1. BaMgS2 (space group Pmmn), electrons: r²SCAN+SOC peak thermoelectric power factor per relaxation time at 900 K for a thermopower magnitude of 100 μV/K or more 17 ×10¹⁰ W/(m K² s)
2. Bi2 F12 Mg1 (space group P-1), free carriers (electrons): HSE06+SOC maximum power factor per unit relaxation time (PF/τ) at 300 K 3.8 ×10¹⁰ W/(m K² s), maximum power factor per unit relaxation time (PF/τ) at 600 K 10 ×10¹⁰ W/(m K² s), maximum power factor per unit relaxation time (PF/τ) at 900 K 16 ×10¹⁰ W/(m K² s)